Computed values

Within PBEsol+U, Mg3FeF8 [Cmmm] (+3.6% shear strain between [010] and [100]) is found to have a magnetic moment per atom of 0.33 Bohr magnetons per atom.
Cd$_{4}$Mg$_{2}$S$_{5}$Te [P3m1, No. 156] was studied in PET-MAD-S 1.6+D3(BJ) (machine-learned potential), where its C44 equals 14.39 GPa, its VRH Poisson's ratio equals 0.367, its longitudinal sound velocity v$_{l}$ (polycrystalline) equals 4.292 km/s, its shear sound speed (polycrystalline) equals 1.969 km/s and its θ$_{D}$ from the mean sound velocity equals 224.2 K.
CuCd [Pm$\bar{3}$m, No. 221] (+1.5% (001) biaxial strain) was studied in LAK, where its density of states within about 0.2 eV of the Fermi energy equals 0.262 states/eV per atom, its ⟨v$_{F}$⟩ equals 14.39 10⁵ m/s and its average in-plane stress (tensile positive) equals 0.814 GPa.
Co$_{5}$Pd$_{3}$Si$_{2}$Ge$_{2}$ [Pmm2, No. 25] was studied in AM05 (remark: doubtful: it includes the strain energy of another functional's geometry), where its formation energy from the elements equals -0.35 eV per atom.
Within MACE-MPA-0+D3(BJ) (machine-learned potential), yttrium orthotantalate (YTaO$_{4}$) [I$\bar{4}$m2, No. 119] is found to have a frequency of the lowest Γ-point optical mode (negative values denote imaginary frequencies) of 38.69 cm⁻¹.
orthorhombic perovskite barium metatitanate was studied in LDA, where its CBM effective mass equals 0.69 m_e. In the lab, BaTiO3 (phase not stated) shows an electron mass of 10 m_e (smallest effective mass, slightly oxygen-deficient).
Within PBEsol, LaN$_{3}$O$_{6}$ [R3m, No. 160] (-3.6% (0001) biaxial strain, out-of-plane dimension fixed) is found to have a reciprocal of the direction-averaged inverse hole effective mass of 2.008 m_e, a strain energy per atom of 11.92 meV/atom and an average in-plane stress (tensile positive) of -3.557 GPa.
sodium tetrathioarsenate (Na$_{3}$AsS$_{4}$) [P$\bar{4}$3m, No. 215] was studied in LDA (remark: doubtful: it includes the strain energy of another functional's geometry), where its formation energy from the elements equals -0.75 eV per atom.
Within AM05, hafnium germanate (HfGeO$_{4}$) [I$\bar{4}$m2, No. 119] is found to have a CBM effective mass of 0.53 m_e.
wurtzite CdS [P63mc] (-2.4% biaxial strain in the (0001) plane, other dimensions held) was studied in PBE, where its frequency of the lowest Γ-point optical mode (negative values denote imaginary frequencies) equals 38.88 cm⁻¹.
Within HSE06+D4, ZnSiO3 [Ibam] (started as C2/c) is found to have a calculated direct band gap of 5.422 eV.
Within r2SCAN, AlB$_{2}$N$_{2}$P [P3m1, No. 156] is found to have a CBM effective mass of 0.40 m_e.
MoSiC2 [P3m1] was studied in MACE-MPA-0 (machine-learned potential), where its frequency of the lowest Γ-point optical mode (negative values denote imaginary frequencies) equals -90.81 cm⁻¹.
BiAlO3 [R3m] (+3% biaxial strain in the (0001) plane) was studied in PBE, where its calculated band-gap energy equals 2.61 eV.
O3-NaCrO2 [R-3m] (-1% uniaxial strain along [1-100]) was studied in PBEsol (remark: not the ground state), where its cell volume per atom equals 10.1 Å³/atom.
TaMoIr3Co3 [Pm] was studied in optB88-vdW, where its density of states within about 0.2 eV of the Fermi energy equals 0.763 states/eV per atom, its electron spin polarization in an energy window around E$_{F}$ equals 10.73 % and its largest atomic spin magnetic moment equals 0.456 Bohr magnetons.